Simulation summary

formula  space group  system  theory  result  observed
Hf<sub>2</sub>ZrCrN<sub>4</sub>  Pmmm, no. 47  -  r2SCAN+SOC  mean density of states in a window of roughly ±0.4 eV centred on E<sub>F</sub> 0.317 states/eV per atom; largest single-site spin moment (m<sub>max</sub>) 2.986 μ_B; maximum absolute m<sub>orb</sub> over all atomic sites 0.014 μ_B  -
V<sub>6</sub>CrOs<sub>3</sub>Ru<sub>2</sub>  Immm, no. 71  -  PET-OMat-S (machine-learned potential)  polycrystalline shear modulus in the Voigt-Reuss-Hill approximation 107.9 GPa; polycrystalline Young's modulus (Hill) 283.7 GPa; maximum zone-centre vibrational frequency of the computational cell 295.4 cm^-1; enthalpy of mixing ΔH<sub>mix</sub> from the Immm end members V<sub>6</sub>CrRu<sub>5</sub> and V<sub>6</sub>CrOs<sub>5</sub> -9.886 meV atom⁻¹; ν (Hill average) 0.315; speed of sound (longitudinal, polycrystalline) 5.865 km s⁻¹  -
MgCd<sub>3</sub>STe<sub>3</sub>(11-20)  P3m1, no. 156  6.7 Å film  LDA  ionisation energy 5.72 eV  -
Sr2Pd4ZnSi3  P-4m2  -  HSE03  mean density of states in a window of roughly ±0.4 eV centred on E<sub>F</sub> 0.436 states/eV per atom  -
MgAlNO  Pca21  Cu substituting for Mg, 1 in 8  HSE06  cell parameter a 5.516 Å; b lattice parameter 6.359 Å; cell parameter along the c axis 5.054 Å; doped-site bond distance d<sub>avg</sub>, averaged over the 4 nearest neighbours 2.025 Å; ΔV/V (per-atom volumes) -0.073 %  -
marcasite-type NiSe<sub>2</sub>  Pnnm, no. 58  -  r2SCAN  E<sub>form</sub> -0.26 eV atom⁻¹  NiSe2 (Pa-3): formation enthalpy = -0.399 eV/atom (298.15 K, direct reaction calorimetry)
epsilon-Fe<sub>3</sub>Ge  -  substitutional Cu on the Ge site (Cu<sub>Ge</sub>), 1 in 6  HSE06  mean density of states in a window of roughly ±0.4 eV centred on E<sub>F</sub> 0.342 states/eV per atom; spin polarisation of the electronic states near the Fermi level -38.32 %; total magnetization of the cell 53.39 μ_B; largest single-site spin moment (m<sub>max</sub>) 3.123 μ_B  -
In<sub>5</sub>GaTeSe<sub>5</sub>  P3m1, no. 156  -  HSE06+D3(BJ)  calculated largest eigenvalue gap in the neighborhood of the Fermi level 0.911 eV; calculated energy gap between occupied and unoccupied states 0.911 eV  -